Calculated properties

Rb2CuFeO4 in I-4; DFT (PBE); V/N: 17 Å3/atom